| crystal | space group | theory | remark | mixing enthalpy with respect to I4/mmm NbPt<sub>2</sub>Al<sub>5</sub> and I4/mmm TaPt<sub>2</sub>Al<sub>5</sub> [meV per atom] |
|---|---|---|---|---|
| Al<sub>10</sub>Pt<sub>4</sub>NbTa | Cmmm | DFT-HSE06 | doubtful: the cells may differ in a second way, such as a distortion that only some of them made, so their differences needn't come from the stated change | 7.708 |